Computed values

We ran PET-OMat-S (machine-learned potential) on tetragonal Sr2TiRuO6 (P4/mmm) (at a pressure of 2 GPa) and found that its atomic volume is 12.2 Å3/atom.
When tetragonal Tl2CsScF6 (I4/m) is calculated with PET-MAD-S 1.6+D3(BJ) (machine-learned potential), the atomic volume is 19.8 Å3/atom.
When orthorhombic ordered W0.5Mo0.5O3 (Cmm2) is calculated with DFT (PBEsol), the atomic volume is 13.9 Å3/atom.
We ran PET-OMat-S (machine-learned potential) on BaRu2Sb2S (P4/mmm) and found that its atomic volume is 23.4 Å3/atom.
We ran DFT (PBEsol) on In4Sb3As (P3m1) and found that its atomic volume is 33.0 Å3/atom.
When monoclinic MoReS4 (Cm) is calculated with rev-vdW-DF2, the atomic volume is 17.6 Å3/atom.
We ran PET-OMat-S (machine-learned potential) on tetragonal ordered BaHg0.5Mg0.5O2 (P4/mmm) and found that its atomic volume is 19.4 Å3/atom.
We ran DFT (PBEsol) on tetragonal Be2Ta3 (P4/mbm) and found that its atomic volume is 13.8 Å3/atom.
We ran DFT (PBE) on rhombohedral CaHgF2I2 (R-3m) and found that its atomic volume is 36.8 Å3/atom.
We ran SevenNet-0 (machine-learned potential) on cubic Ca3AsSb (Pm-3m) and found that its atomic volume is 33.3 Å3/atom.
We ran DFT (PBE) on tetragonal MgAl2HfO6 (P4/mmm) (at a pressure of 6 GPa) and found that its atomic volume is 9.4 Å3/atom.
We ran DFT (PBE) on rhombohedral SnTiC2 (R-3m) (under biaxial strain of -3.6% in the (0001) plane) and found that its atomic volume is 11.5 Å3/atom.
We ran DFT (PBE) on CaCd2Zn3O6 (P3m1) and found that its atomic volume is 14.8 Å3/atom.
When orthorhombic Ge2O3 (Cmcm) is calculated with DFT-LDA, the atomic volume is 11.0 Å3/atom.
When monoclinic AlGa2N3 (Cc) is calculated with DFT (PBE), the atomic volume is 11.5 Å3/atom.
We ran EAM (force field) on trigonal FePt2Ni (P3m1) and found that its atomic volume is 12.9 Å3/atom.